DFT results

orthorhombic Mn2RuAl3 (#51), (100) surface plane
functional: r2SCAN
surface energy: 1.80 J/m²

cubic Ba6ZrO8 (#225), (100) surface plane
functional: r2SCAN
surface energy: 0.46 J/m²

Sc4Pt7Ga6 (Im-3m), (110) surface
functional: r2SCAN
surface energy: 1.70 J/m²

Zr2Ti2C3 (C2/m), (201) surface
functional: r2SCAN
surface energy: 2.18 J/m²

V2Cr2C3 (C2/m), (31-1) surface
functional: r2SCAN
surface energy: 1.73 J/m²

D03 TaW3, (331) surface plane
functional: r2SCAN
surface energy: 3.66 J/m²

monoclinic Tl3S2 (#11), (110) surface plane
functional: r2SCAN+rVV10
surface energy: 0.26 J/m²

chalcopyrite ZnGeSb2 (#122), (112) surface plane
functional: r2SCAN+rVV10
remark: may be polar
surface energy: 0.72 J/m²